Simulation summary

Compound  Space group  Case  Method  Result
TiPdNiAl  F$\bar{4}$3m  -  LDA  density of states within about 0.4 eV of the Fermi level 0.759 states/eV per atom
ZrRu$_2$SiGe  P4/mmm  1 + 1 superlattice  r2SCAN  volume 16.0 Å³ per atom